[HSE06 on r2SCAN geometries] B-doped Si3Ge (P-4m2, 6.25% of Ge sites substituted, 7.5×10²⁰ cm⁻³), ordered alloy, periodic array of neutral dopants, at the undoped r2SCAN lattice, no spin-orbit coupling (remark: not checked against measurements): Fermi level position below the valence band maximum of the undoped host at the same hole concentration with a jellium background = 0.295 eV
[TASK on r2SCAN geometries] gallium-doped SiGe (F-43m) with a dopant concentration of 2.2×10²⁰ atoms/cm³ (0.926% of the germanium replaced), ordered alloy, periodic array of neutral dopants, at the undoped r2SCAN lattice, no spin-orbit coupling (remark: not checked against measurements): Fermi level position below the valence band maximum of the undoped host at the same hole concentration with a jellium background = 0.153 eV